| formula | space group | system | method | result |
|---|---|---|---|---|
| AlTcGe | P4/nmm | - | r2SCAN meta-GGA | density 7.68 g/cm³; energy above competing phases 34 meV/atom; cohesive energy 5.00 eV/atom |
| Ti2TlKCs4O7 | P21 | - | r2SCAN meta-GGA | density 4.50 g/cm³; cohesive energy 4.62 eV/atom |
| HfLi2As2 (0001) surface | P-3m1 | - | r2SCAN+rVV10 | work function 2.49 eV |
| Al5GaSc2 | I4/mmm | - | r2SCAN meta-GGA | bulk modulus 94 GPa |
| RhGaSe3 | R3m | - | r2SCAN meta-GGA | electronic permittivity by r2SCAN 12.17 |
| FeRuSi2 | P21 | - | r2SCAN meta-GGA | largest atomic moment 2.03 μB; magnetisation 0.00 T; lead of parallel spins over the best other order -7 meV per magnetic atom |
| AlMgB4 | Immm | - | r2SCAN meta-GGA | root-mean-square Fermi velocity 11.80 10⁵ m/s |
| MnZnS2 | P-4m2 | - | r2SCAN+rVV10 | largest atomic moment 4.09 μB; magnetisation 0.00 T; lead of parallel spins over the best other order -136 meV per magnetic atom |
| Nb2Ti2C3Cl2 | P-3m1 | spin-orbit: if heavy | r2SCAN meta-GGA | logarithmic mean energy of the phonons that couple in r2SCAN, with any correction for spin-orbit coupling 23.2 meV; London penetration depth without defects in r2SCAN, with any correction for spin-orbit coupling 73 nm; coherence length without defects in r2SCAN, with any correction for spin-orbit coupling 38 nm; spread of the superconducting gap over the Fermi surface in r2SCAN, with any correction for spin-orbit coupling 29 %; product of λ and the phonons' mean square energy in r2SCAN, with any correction for spin-orbit coupling 898 meV² |
| NbTi2CoS6 | R-3 | - | r2SCAN meta-GGA | density 4.23 g/cm³; energy above competing phases 41 meV/atom; cohesive energy 5.12 eV/atom; states at Fermi level 0.40 per eV per atom |
| ZnBi3PbLi3Cl16 | P2 | - | r2SCAN+rVV10 | largest acousto-optic figure of merit for longitudinal sound 12.30 10⁻¹⁵ s³/kg; largest Brillouin figure n⁷p²/ρv 317.6 10⁻⁹ m² s/kg; change of the mean refractive index with pressure 13.65 10⁻³ per GPa |
| Zn12MgBa | Fm-3c | - | r2SCAN meta-GGA | density 6.75 g/cm³; energy above competing phases 28 meV/atom; cohesive energy 1.71 eV/atom; states at Fermi level 0.17 per eV per atom |
| AlZn4Cu5 | P4/mmm | - | r2SCAN meta-GGA | spin polarisation of the current, negative for the minority spin 0.00 %; lowest plasma frequency of any direction 8.04 eV; highest plasma frequency of any direction 8.44 eV; resistivity times mean free path 9.0 10⁻¹⁶ Ω m²; resistivity times mean free path, along the best axis 8.5 10⁻¹⁶ Ω m²; resistivity times mean free path, along the worst axis 10.1 10⁻¹⁶ Ω m² |
| nitrosyl fluoroborate | P212121 | - | HSE06 hybrid DFT | calculated least direct gap 5.18 eV |
| germanium(II) telluride (100) surface | Cmc21 | - | r2SCAN+D4 | surface energy 0.27 J/m2 |
| TiSe2 | R-3m | - | r2SCAN+D4 | energy of formation -1.28 eV/atom |
| Pb4Fe2Cr3Sb3O16 | Cm | - | r2SCAN+U | density 6.80 g/cm³; energy above competing phases 129 meV/atom |
| PdNa2C4 | P21/c | - | HSE06 hybrid DFT | calculated least direct gap 2.99 eV; density 3.12 g/cm³ |
| MoWU4 | P6/mmm | - | DFT-LDA | bulk modulus 212 GPa |
| Sc3Cu2AgSe6 | P2/m | - | r2SCAN meta-GGA | calculated band gap 0.91 eV |
| Rb2Sn2O3 | I213 | carriers: holes | a thermal average over PBEsol's bands (fitted to HSE06's) | holes' conductivity mass on HSE06's bands 0.325 mₑ |
| GeSi7O16 | P3121 | - | r2SCAN meta-GGA | free path beyond which half of the heat is carried at 300 K by the Boltzmann equation in r2SCAN 27.5 nm; share of the heat-carrying phonons' scattering that is by four-phonon collisions at 300 K by the Boltzmann equation in r2SCAN 32.2 % |
| V6Ti4TlCsO24 | R-3 | - | r2SCAN+U | volume 15.2 Å³/atom |
| L21 AlTaCo2 | - | double counting: fixed, bands: r2scan, kelvin: 600 | r2SCAN+DMFT at 600 K with a fixed double counting, paramagnetic, with an assumed rate for phonons | resistivity at 600 K by DMFT 97 μΩ cm |